Calculated properties

We ran LAK on r²SCAN geometries on an O atom (bonded to 3 In; 3.39 Å from the defect) at an O vacancy (charge +2; the missing O was bonded to 3 In; nearest metals In at 2.1 Å, In at 2.2 Å, In at 2.3 Å, In at 3.2 Å and In at 3.3 Å) in amorphous 3:1:1 indium-gallium-zinc oxide (remark: such values missed their lab check; a learned potential made the glass) and found that its ¹⁷O NMR quadrupolar coupling parameter C_Q is 5.43 MHz.

We ran LAK on r²SCAN geometries on an O atom (bonded to 1 Ga and 2 Zn at 1.80 to 1.94 Å) in underdense amorphous InGaZnO$_{4}$ of density 5.53 g/cm³ (defect-free, quenched sample 6) (remark: such values missed their lab check; a learned potential made the glass) and found that its ¹⁷O NMR quadrupolar coupling parameter C_Q is 4.97 MHz.

When an O atom (bonded to 4 In at 2.12 to 2.28 Å) in amorphous In-Ga oxide (In:Ga = 2:1) (defect-free, quenched sample 1) is calculated with r²SCAN with semicore states (remark: such values missed their lab check; a learned potential made the glass), the ¹⁷O NMR quadrupolar coupling parameter C_Q is 1.54 MHz.

We ran LAK on r²SCAN geometries on an O atom (bonded to 1 In and 3 Zn at 1.93 to 2.13 Å) in amorphous 3:1:2 indium-gallium-zinc oxide (defect-free, quenched sample 7) (remark: such values missed their lab check; a learned potential made the glass) and found that its ¹⁷O NMR quadrupolar coupling parameter C_Q is 1.89 MHz.